Computed values

formula, space group, method, mean Mg Bader volume [Å³], mean Pd Bader volume [Å³], mean Zn Bader volume [Å³]
MgPd5Zn6 intermetallic, "Immm, no. 71", DFT-r2SCAN, 5.5, 18.0, 12.7